Computed values

crystal; case; method; result
gaseous SeCl(OMe)⁻; doublet, anion of: chloro(methoxo)selenium; ωB97X-D3(BJ); "energy of zero-point vibrations 1.134 eV; harmonic wavenumber of the lowest-frequency vibration 44 1/cm; highest harmonic frequency ω_max 3055 1/cm"
gaseous Hf(NH2)⁺; singlet, cation of: amidohafnium; ωB97X-D3(BJ); energy of zero-point vibrations 0.645 eV
gaseous GeF4(py); name: tetrafluoro(pyridine)germanium; ωB97X-D3(BJ); energy of zero-point vibrations 2.789 eV
gaseous Ta(NEt)Cl3⁻; doublet, anion of: trichloro(ethylimido)tantalum; ωB97X-D3(BJ); energy of zero-point vibrations 2.007 eV
gaseous WCl4(NH2)⁺; singlet, cation of: amidotetrachlorotungsten; ωB97X-D3(BJ); "energy of zero-point vibrations 0.902 eV; harmonic wavenumber of the lowest-frequency vibration 76 1/cm; highest harmonic frequency ω_max 3669 1/cm"
gaseous SiH3O⁻; singlet, anion of: siloxy radical; ωB97X-D3(BJ); "energy of zero-point vibrations 0.710 eV; harmonic wavenumber of the lowest-frequency vibration 732 1/cm; highest harmonic frequency ω_max 2036 1/cm"
gaseous OsI4; name: osmium tetraiodide; ωB97X-D3(BJ); "energy of zero-point vibrations 0.074 eV; harmonic wavenumber of the lowest-frequency vibration 42 1/cm; highest harmonic frequency ω_max 256 1/cm"
gaseous Sn(GeH3)Cl3; name: trichloro(germyl)tin; ωB97X-D3(BJ); "energy of zero-point vibrations 0.751 eV; harmonic wavenumber of the lowest-frequency vibration 51 1/cm; highest harmonic frequency ω_max 2227 1/cm"